1. BiSbSTe$_2$ (R3m), freestanding sheet, 3 ML: PBE+D3 (remark: doubtful) vacuum work function 5.8 eV
2. (11$\bar{2}$0)-oriented Nb$_2$BP surface (P6$_3$/mmc), thickness t = 5.0 Å: DFT-PBE vacuum work function 4.1 eV
3. (010)-oriented Ta$_3$Ti surface (Cmmm), thickness t = 9.3 Å: revPBE vacuum work function 4.6 eV
4. Sr2MnO4, (001) film, about 12 Å thick, with Ca for the outermost Sr: DFT-PBE (remark: doubtful) vacuum work function 4.2 eV